{"formula": "non-crystalline InGaZnO₄", "case": "O atom (bonded to 3 In and 1 Zn; 3.66 Å from the defect) at an O vacancy (charge 0; the missing O was bonded to 1 In and 3 Zn; nearest metals In at 1.5 Å, Zn at 2.0 Å, Zn at 2.1 Å, Zn at 2.2 Å and Ga at 3.9 Å)", "xc": "LAK on r2SCAN geometries", "remark": "such values missed their lab check; a learned potential made the glass", "¹⁷O NMR quadrupolar coupling parameter C_Q [MHz]": 2.38}